Computed values

With rev-vdW-DF2 on r2SCAN+rVV10 geometries, we obtain for one Ti adatom on freestanding intact graphene with the in-plane lattice expanded by 4% biaxially (remark: not checked against measurements) a penetration barrier through the sheet from the landing site of 5.40 eV.
Calculations on CH₃CHNHCH₃ adsorbed on NiSi(111) exposing both Ni and Si atoms with RPBE//rev-vdW-DF2 (remark: the same calculation in rev-vdW-DF2 missed its lab check) yield a formation energy referenced to gas-phase CH₄, NH₃ and H₂ of 2.56 eV.
Calculations on TaN (P-6m2) (WC-type structure, in shear on (0001) along [2-1-10], other stresses relaxed) with r2SCAN meta-GGA yield an initial shear modulus of 251 GPa.
With scalar-relativistic r2SCAN, we obtain for an isolated neutral B–Zn atom pair (ΔE = E_pair − ΣE_atom, lowest electronic state identified) (remark: not checked against measurements) an interaction potential at an internuclear distance of 0.8 Å of 61.38 eV, an interaction potential at an internuclear distance of 0.9 Å of 38.67 eV, an interaction potential at an internuclear distance of 1 Å of 24.97 eV, an interaction potential at an internuclear distance of 1.1 Å of 16.16 eV, an interaction potential at an internuclear distance of 1.2 Å of 10.30 eV and an interaction potential at an internuclear distance of 1.3 Å of 6.373 eV.